Computed values

With DFT (r2SCAN), we obtain for Ca3MgAg2 in P4/mmm a colour CIELAB (L*) of 82, a colour CIELAB (a*) of 5, a colour CIELAB (b*) of 1 and a colour CIELAB (C*) of 5.
Calculations on orthorhombic ScAu2In2 in Pmmn with DFT (r2SCAN) yield a colour CIELAB (L*) of 82, a colour CIELAB (a*) of 1, a colour CIELAB (b*) of 5 and a colour CIELAB (C*) of 5.